First-principles data

Calculations on Y,Mo-codoped polar orthorhombic HfO2 (Pca2₁) with 6.25% Y and 3.12% Mo on the cation sites (zero stress, single Hf29Y2MoO64 SQS, lowest-energy unconstrained switching path found, 32 f.u. reversed) with DFT-PBEsol (remark: not checked against measurements) yield a switching barrier of 46.9 meV per formula unit.
Calculations on Pca2₁ ZrO2:N (3.12% anion-site substitution, 1.56% of O sites vacant for charge compensation) (Zr32O61N2 supercell of a (111) film at -2% biaxial strain, uniform switching path through the tetragonal structure) with HSE06 on r2SCAN+rVV10 geometries (remark: not checked against measurements) yield a switching barrier of 27.5 meV per formula unit.
With DFT-PBEsol, we obtain for polar orthorhombic HfO2 (space group 29) with cation-site Pr at 12.5% and compensating O vacancies on 3.12% of the O sublattice (zero stress, single Hf28Pr4O62 SQS, lowest-energy unconstrained switching path found, 32 f.u. reversed) (remark: not checked against measurements; the polar phase is strongly distorted) a switching barrier of 63.3 meV per formula unit.
With DFT-PBEsol, we obtain for Sc-substituted wurtzite Zn0.67Mg0.33O (cation-site fraction 8.33%) with compensating cation vacancies (cation-site fraction 4.17%) (zero stress, single Zn26Mg16Sc4O48 SQS, lowest-energy unconstrained switching path found, 48 f.u. reversed) (remark: not checked against measurements; its saddle is one of uniform reversal) a switching barrier of 14.3 meV per formula unit.
Calculations on polar orthorhombic Hf0.25Zr0.75O2 (space group 29) with cation-site Sc at 12.5% and compensating O vacancies on 3.12% of the O sublattice (zero stress, single Zr21Hf7Sc4O62 SQS, lowest-energy unconstrained switching path found, 32 f.u. reversed) with r2SCAN+rVV10 (remark: not checked against measurements; its saddle is one of uniform reversal) yield a switching barrier of 12.8 meV per formula unit.
Calculations on Sc,W-codoped polar orthorhombic ZrO2 (Pca2₁) with 12.5% Sc and 6.25% W on the cation sites (σ = 0, Zr26Sc4W2O64 SQS (one configuration), homogeneous P reversal through Pbcm, O anions traversing the metal planes) with DFT-r2SCAN (remark: not checked against measurements) yield a switching barrier of 157.0 meV per formula unit, an energy of the reversed state relative to the start, with the dopants left in place of 0.1 meV per formula unit and a spontaneous polarization (half the charge switched along c) of 72.5 μC/cm².
Calculations on Al0.75Sc0.25N (wurtzite), O content 6.25% of anion sites, compensating cation vacancies 2.08% of cation sites ((0001) epitaxial film, -3% biaxial strain, alloy modeled by one Al35Sc12N45O3 SQS, polarization reversal of 48 formula units along the lowest path found without constraints) with DFT-r2SCAN (remark: not checked against measurements) yield a switching barrier of 76.0 meV per formula unit.
With DFT-r2SCAN, we obtain for polar orthorhombic (Pca21) HfO2 with Sr on 3.12% of the cation sites and Nb on 6.25% of the cation sites (stress-free, one quasi-random Hf29Nb2SrO64 cell, uniform polarization reversal with oxygen crossing the cation planes, through Pbcm) (remark: not checked against measurements) a switching barrier of 165.7 meV per formula unit, an energy of the reversed state relative to the start, with the dopants left in place of -1.4 meV per formula unit and a spontaneous polarization (half the charge switched along c) of 69.1 μC/cm².
With DFT (LDA), we obtain for polar orthorhombic (Pca21) Hf0.5Zr0.5O2 ((011) film at +3% biaxial strain, one quasi-random Hf16Zr16O64 cell, uniform polarization reversal through the tetragonal structure) (remark: not checked against measurements; the band's highest image may be no saddle; the tetragonal structure is distorted) a switching barrier of 61.8 meV per formula unit.
Calculations on polar orthorhombic (Pca21) HfO2 with La on 6.25% of the cation sites and compensating vacancies on 1.56% of the O sites ((001) film at -2% biaxial strain, one quasi-random Hf30La2O63 cell, uniform polarization reversal with the polar and spacer layers swapping roles) with HSE06 on r2SCAN+rVV10 geometries (remark: not checked against measurements) yield a switching barrier of 71.7 meV per formula unit.
With r2SCAN+rVV10, we obtain for polar orthorhombic Hf0.75Zr0.25O2 (space group 29) with cation-site Sc at 6.25% and compensating O vacancies on 1.56% of the O sublattice (σ = 0, Hf23Zr7Sc2O63 SQS (one configuration), homogeneous P reversal through Pbcm, O anions traversing the metal planes) (remark: not checked against measurements) a switching barrier of 158.4 meV per formula unit, an energy of the reversed state relative to the start, with the dopants left in place of 0.9 meV per formula unit and a spontaneous polarization (half the charge switched along c) of 67.3 μC/cm².
Calculations on polar orthorhombic (Pca21) ZrO2 with Gd on 12.5% of the cation sites and F on 6.25% of the anion sites (zero stress, single Zr28Gd4O60F4 SQS, lowest-energy unconstrained switching path found, 32 f.u. reversed) with DFT-PBEsol (remark: not checked against measurements) yield a switching barrier of 39.4 meV per formula unit.
With DFT-PBEsol, we obtain for polar orthorhombic (Pca21) Hf0.5Zr0.5O2 with Ce on 6.25% of the cation sites ((001) epitaxial film, +3% biaxial strain, alloy modeled by one Hf15Zr15Ce2O64 SQS, polarization reversal of 32 formula units along the lowest path found without constraints) (remark: not checked against measurements; the path passes a structure below both polar states; its saddle is one of uniform reversal) a switching barrier of 4.8 meV per formula unit.
Calculations on Al,Ta-codoped polar orthorhombic Hf0.5Zr0.5O2 (Pca2₁) with 6.25% Al and 6.25% Ta on the cation sites (biaxially strained (0%) (001) film, single Hf14Zr14Al2Ta2O64 SQS, coherent polarization reversal by exchange of the polar and nonpolar spacer layers) with r2SCAN+rVV10 (remark: not checked against measurements) yield a switching barrier of 47.7 meV per formula unit, an energy of the reversed state relative to the start, with the dopants left in place of 10.2 meV per formula unit and a spontaneous polarization (half the charge switched along c) of 48.0 μC/cm².
With r2SCAN+rVV10, we obtain for polar orthorhombic (Pca21) ZrO2 with uncompensated vacancies on 3.12% of the O sites ((111) film at 0% biaxial strain, Zr32O62 cell, uniform polarization reversal through the tetragonal structure) (remark: not checked against measurements) a switching barrier of 44.8 meV per formula unit, an energy of the reversed state relative to the start, with the dopants left in place of 0.1 meV per formula unit, a spontaneous polarization (half the charge switched along c) of 55.8 μC/cm² and a spontaneous polarization (normal to the film) of 32.6 μC/cm².
With r2SCAN+rVV10, we obtain for polar orthorhombic (Pca21) Hf0.5Zr0.5O2 with Sc on 3.12% of the cation sites and H on 1.56% of the anion sites (zero stress, single Zr16Hf15ScO63H SQS, lowest-energy unconstrained switching path found, 32 f.u. reversed) (remark: not checked against measurements) a switching barrier of 53.8 meV per formula unit.